Simulation summary

monoclinic zirconium vanadium chromium germanide Zr₄VCr₃Ge₄ in C2/m
functional: SevenNet-0 (machine-learned potential)
remark: doubtful: the cell and its end members may not have kept one structure
energy of mixing from ZrVGe and ZrCrGe in the I4/mmm structure: -7.176 meV/atom